Computed values

revPBE predicts that the (100) surface of PdSeS (space group Pca21) (11.5 Å film) (remark: doubtful: it includes the strain energy of another functional's geometry) has a surface energy of 0.37 J m-2. PET-MAD-S 1.6 (machine-learned potential) predicts that a (001)-oriented surface of rock-salt calcium monoselenide (5.9 Å thick film) has a surface energy of 0.44 J m-2. rev-vdW-DF2 gives the (10-10) surface of δ′-NbN (space group P63/mmc) (10.3 Å film) (remark: doubtful: it includes the strain energy of another functional's geometry) a surface energy of 2.61 J m-2. GGA-PBE gives a (010)-oriented surface of NiFe5 (space group Cmmm) (7.8 Å thick film) (remark: doubtful: it includes the strain energy of another functional's geometry) a surface energy of 2.48 J m-2. GGA-PBE predicts that a (100)-oriented surface of Pt3W (space group I4/mmm) (5.9 Å thick film) has a surface energy of 2.38 J m-2. r²SCAN gives a (100)-oriented surface of GaRu2P (space group P21) (9.5 Å thick film) (remark: doubtful: it includes the strain energy of another functional's geometry) a surface energy of 2.12 J m-2. SevenNet-l3i5+D3(BJ) (machine-learned potential) gives a (10-10)-oriented surface of wurtzite aluminium nitride (space group P63mc) (13.5 Å thick film) a surface energy of 2.61 J m-2. PET-OMat-S (machine-learned potential) gives the (11-20) surface of InGaP2 (space group R-3m) (3.8 Å film) a surface energy of 0.33 J m-2. PBE+D4 predicts that a (100)-oriented surface of Cd3F2Br4 (space group I4/mmm) (12.2 Å thick film) (remark: doubtful: it includes the strain energy of another functional's geometry) has a surface energy of 0.20 J m-2. PBE+D3(BJ) predicts that a (001)-oriented surface of Cd2P3I (space group C2/c) (7.4 Å thick film) (remark: doubtful: it includes the strain energy of another functional's geometry) has a surface energy of 0.88 J m-2. GGA-PBEsol gives the (110) surface of rock-salt CsCl (space group Fm-3m) (12.5 Å film) (remark: doubtful: it includes the strain energy of another functional's geometry) a surface energy of 0.20 J m-2. LDA predicts that a (100)-oriented surface of ZnTiTe4 (space group P2/m) (5.9 Å thick film) (remark: doubtful: it includes the strain energy of another functional's geometry) has a surface energy of 0.34 J m-2. MACE-MPA-0 (machine-learned potential) gives a (11-20)-oriented surface of NbCuO3 (space group R-3c) (10.3 Å thick film) a surface energy of 0.43 J m-2. GGA-PBE predicts that the (100) surface of Cd2Hg3SeTe4 (space group Imm2) (6.8 Å film) has a surface energy of 0.16 J m-2. MACE-MPA-0+D3(BJ) (machine-learned potential) predicts that a (11-20)-oriented surface of Zn3Cd2S3Se2 (space group R3m) (4.0 Å thick film) has a surface energy of 0.45 J m-2. GGA-PBEsol predicts that a (001)-oriented surface of disilicon carbide (Si2C) (space group Fd-3m) (10.1 Å thick film) has a surface energy of 0.98 J m-2. PET-MAD-S 1.6 (machine-learned potential) predicts that the (110) surface of AgSn2 (space group I4/mmm) (9.1 Å film) has a surface energy of 0.47 J m-2. GGA-PBE gives a (010)-oriented surface of MoW2GeSi5 (space group Cm) (9.2 Å thick film) a surface energy of 2.12 J m-2. LDA (VWN) gives a (111)-oriented surface of L12 Pt3Mn (space group Pm-3m) (11.3 Å thick film) (remark: doubtful: it includes the strain energy of another functional's geometry) a surface energy of 2.22 J m-2. SevenNet-0+D3(BJ) (machine-learned potential) gives a (110)-oriented surface of zirconium nitride fluoride (ZrNF) (space group F-43m) (9.1 Å thick film) a surface energy of 1.09 J m-2. MACE-MPA-0 (machine-learned potential) predicts that a (100)-oriented surface of GaRu3 (space group I4/mmm) (5.6 Å thick film) has a surface energy of 2.21 J m-2. GGA-PBE gives a (100)-oriented surface of silver indium diselenide (AgInSe2) (space group P4/nmm) (5.9 Å thick film) (remark: doubtful: it includes the strain energy of another functional's geometry) a surface energy of 0.46 J m-2. PET-OMat-S (machine-learned potential) gives the (11-20) surface of MgAg (space group R-3m) (4.5 Å film) a surface energy of 0.77 J m-2. PET-OMat-S (machine-learned potential) gives a (010)-oriented surface of MoHfSi (space group Pnma) (5.2 Å thick film) a surface energy of 2.56 J m-2.